First-principles data

crystal	space group	case	method	remark	result
theta-Al₂O₃	-	nitrogen–vacancy defect pair (N_O–V_O), charge 0, spin 1/2, on the O site with 3 Al at a mean 1.83 Å and the O site with 4 Al at a mean 1.93 Å, about Cs symmetry, nucleus: O with 3 Al at 1.75 to 1.88 Å, 1.75 Å from the atom with the most spin, mean of 2 alike	DD-PBE0 on HSE06 geometries	this charge is never the stable one	¹⁷O Fermi contact term -33.7 MHz; anisotropic ¹⁷O hyperfine coupling constant b (A∥ = a + 2b) -6.33 MHz; ¹⁷O CQ 4.04 MHz; ∫(ρ↑ − ρ↓) dV over the atom's Voronoi cell 0.040 electrons
cubic In₂O₃	-	rhodium on the indium site (Rh_In), charge +1, spin 1/2, on the In site with 6 O at a mean 2.18 Å, about Ci symmetry, nucleus: O with 1 Rh at 2.00 Å and 3 In at 2.21 to 2.28 Å, 2.0 Å from the atom with the most spin, mean of 2 alike	DD-PBE0 on HSE06 geometries	-	¹⁷O Fermi contact term -1.94 MHz; anisotropic ¹⁷O hyperfine coupling constant b (A∥ = a + 2b) -7.00 MHz; ¹⁷O CQ -4.50 MHz; ∫(ρ↑ − ρ↓) dV over the atom's Voronoi cell 0.035 electrons
monoclinic ZrO2	P21/c	Cl on O's site next to Sc on Zr's site, charge -1, spin 1/2, on the O site with 3 Zr at a mean 2.09 Å, about C1 symmetry, nucleus: O with 4 Zr at 2.11 to 2.30 Å, 2.11 Å from the atom with the most spin	DD-PBE0 on HSE06 geometries	-	¹⁷O Fermi contact term 1.47 MHz; anisotropic ¹⁷O hyperfine coupling constant b (A∥ = a + 2b) -6.54 MHz; ¹⁷O CQ -0.38 MHz; ∫(ρ↑ − ρ↓) dV over the atom's Voronoi cell 0.071 electrons
hafnium zirconium oxide (HfZrO₄)	Pc, No. 7	gallium–tantalum defect pair (Ga_Hf–Ta_Hf), polar orthorhombic phase, Hf and Zr in alternate (001) planes, charge +1, spin 1/2, about C1 symmetry, nucleus: O with 1 Hf at 2.03 Å, 1 Ga at 2.04 Å and 1 Zr at 2.16 Å, 2.53 Å from the atom with the most spin	HSE06	a lower, rearranged state exists	¹⁷O Fermi contact term -17.7 MHz; anisotropic ¹⁷O hyperfine coupling constant b (A∥ = a + 2b) -16.6 MHz; ¹⁷O CQ -2.13 MHz; asymmetry parameter of the electric-field-gradient (EFG) tensor 0.29; ∫(ρ↑ − ρ↓) dV over the atom's Voronoi cell 0.096 electrons; PAW-sphere s spin population of the atom 0.003 electrons
monoclinic HfO₂	P2₁/c, No. 14	aluminum–tin defect pair (Al_Hf–Sn_Hf), charge 0, spin 1/2, about C1 symmetry, nucleus: O with 1 Al at 1.93 Å and 2 Hf at 2.02 to 2.04 Å, 2.63 Å from the atom with the most spin	PBEsol on HSE06 geometries	a lower, rearranged state exists	¹⁷O Fermi contact term -2.70 MHz; anisotropic ¹⁷O hyperfine coupling constant b (A∥ = a + 2b) -9.66 MHz; ¹⁷O CQ -0.26 MHz; ∫(ρ↑ − ρ↓) dV over the atom's Voronoi cell 0.060 electrons
α-quartz SiO₂	P3₂21, No. 154	nitrogen–sodium defect pair (N_O–Naᵢ), charge -1, spin 1/2, about C1 symmetry, nucleus: O with 2 Si at 1.59 to 1.76 Å and 1 Na at 2.27 Å, 1.76 Å from the atom with the most spin	HSE06	this charge is never the stable one	¹⁷O Fermi contact term -169 MHz; anisotropic ¹⁷O hyperfine coupling constant b (A∥ = a + 2b) -16.1 MHz; ¹⁷O CQ -4.80 MHz; asymmetry parameter of the electric-field-gradient (EFG) tensor 0.35; ∫(ρ↑ − ρ↓) dV over the atom's Voronoi cell 0.120 electrons; PAW-sphere s spin population of the atom 0.018 electrons
beta-Ga₂O₃	C2/m, No. 12	titanium–vacancy defect pair (Ti_Ga–V_Ga), charge +1, spin 1/2, on the Ga site with 4 O at a mean 1.84 Å and the Ga site with 4 O at a mean 1.84 Å, about C2 symmetry, nucleus: O with 2 Ga at 1.87 to 2.03 Å and 1 Ti at 2.05 Å, 3.15 Å from the atom with the most spin, mean of 2 alike	PBEsol on HSE06 geometries	the ground state is unsure; may be spin-contaminated	¹⁷O Fermi contact term 32.3 MHz; anisotropic ¹⁷O hyperfine coupling constant b (A∥ = a + 2b) 68.4 MHz; ¹⁷O CQ -4.36 MHz; ∫(ρ↑ − ρ↓) dV over the atom's Voronoi cell -0.437 electrons
zinc oxide (ZnO)	-	silver–magnesium defect pair (Ag_Zn–Mg_Zn), charge +1, spin 1, about C1 symmetry, nucleus: O with 3 Zn at 2.02 to 2.03 Å and 1 Ag at 2.13 Å, 2.13 Å from the atom with the most spin, mean of 2 alike	HSE06	-	¹⁷O Fermi contact term -26.2 MHz; anisotropic ¹⁷O hyperfine coupling constant b (A∥ = a + 2b) -32.1 MHz; ¹⁷O CQ -7.49 MHz; asymmetry parameter of the electric-field-gradient (EFG) tensor 0.03; ∫(ρ↑ − ρ↓) dV over the atom's Voronoi cell 0.407 electrons; PAW-sphere s spin population of the atom 0.009 electrons
α-quartz GeO₂	P3₁21, No. 152	titanium on the germanium site (Ti_Ge), charge +1, spin 1/2, about C1 symmetry, nucleus: O with 1 Ge at 1.76 Å and 1 Ti at 1.76 Å, 2.88 Å from the atom with the most spin	DD-PBE0 on HSE06 geometries	a lower, rearranged state exists	¹⁷O Fermi contact term -2.86 MHz; anisotropic ¹⁷O hyperfine coupling constant b (A∥ = a + 2b) -3.75 MHz; ¹⁷O CQ -4.71 MHz; ∫(ρ↑ − ρ↓) dV over the atom's Voronoi cell 0.020 electrons
cubic Y₂O₃	-	nitrogen–vacancy defect pair (N_O–V_Y), charge 0, spin 1, on the Y site with 6 O at a mean 2.28 Å, about C1 symmetry, nucleus: O with 4 Y at 2.29 to 2.31 Å, 3.71 Å from the atom with the most spin	HSE06	-	¹⁷O Fermi contact term -0.65 MHz; anisotropic ¹⁷O hyperfine coupling constant b (A∥ = a + 2b) -0.54 MHz; ∫(ρ↑ − ρ↓) dV over the atom's Voronoi cell 0.004 electrons; Np↑ − Np↓ in the atom's PAW sphere 0.003 electrons
HfSiO4	I41/amd	B on Si's site next to P on Si's site, charge -1, spin 1/2, about C1 symmetry, nucleus: O with 1 P at 1.60 Å and 2 Hf at 2.21 to 2.27 Å, 1.6 Å from the atom with the most spin	PBEsol on HSE06 geometries	this charge is never the stable one	¹⁷O Fermi contact term -21.4 MHz; anisotropic ¹⁷O hyperfine coupling constant b (A∥ = a + 2b) -4.45 MHz; ¹⁷O CQ -5.51 MHz; ∫(ρ↑ − ρ↓) dV over the atom's Voronoi cell 0.030 electrons
A-type La₂O₃	-	antimony on the lanthanum site (Sb_La), charge +1, spin 1/2, about C3v symmetry, nucleus: O with 4 La at 2.35 to 2.48 Å, 3.99 Å from the atom with the most spin	PBEsol on HSE06 geometries	this charge is never the stable one	¹⁷O Fermi contact term -1.28 MHz; anisotropic ¹⁷O hyperfine coupling constant b (A∥ = a + 2b) -1.07 MHz; ¹⁷O CQ -0.57 MHz; ∫(ρ↑ − ρ↓) dV over the atom's Voronoi cell 0.011 electrons
ZrSiO4	I41/amd	La on Zr's site next to a vacancy of O, charge -2, spin 1/2, about Cs symmetry, nucleus: O with 1 Si at 1.60 Å, 1 Zr at 2.15 Å and 1 La at 2.39 Å, 2.15 Å from the atom with the most spin	PBEsol on HSE06 geometries	-	¹⁷O Fermi contact term 5.88 MHz; anisotropic ¹⁷O hyperfine coupling constant b (A∥ = a + 2b) -1.16 MHz; ¹⁷O CQ -3.25 MHz; ∫(ρ↑ − ρ↓) dV over the atom's Voronoi cell 0.041 electrons
rutile SnO₂	P4₂/mnm, No. 136	bismuth on the tin site (Bi_Sn), charge 0, spin 1/2, about D2h symmetry, nucleus: O with 2 Sn at 2.05 Å and 1 Bi at 2.18 Å, 2.18 Å from the atom with the most spin, mean of 4 alike	DD-PBE0 on HSE06 geometries	-	¹⁷O Fermi contact term -74.1 MHz; anisotropic ¹⁷O hyperfine coupling constant b (A∥ = a + 2b) -18.6 MHz; ¹⁷O CQ 6.72 MHz; ∫(ρ↑ − ρ↓) dV over the atom's Voronoi cell 0.112 electrons
magnesium oxide (MgO)	-	aluminum–boron defect pair (Al_Mg–B_Mg), charge +1, spin 1/2, about Cs symmetry, nucleus: O with 1 Al at 1.91 Å and 4 Mg at 1.99 to 2.17 Å, 2.76 Å from the atom with the most spin, mean of 2 alike	DD-PBE0 on HSE06 geometries	-	¹⁷O Fermi contact term -41.2 MHz; anisotropic ¹⁷O hyperfine coupling constant b (A∥ = a + 2b) -4.50 MHz; ∫(ρ↑ − ρ↓) dV over the atom's Voronoi cell 0.041 electrons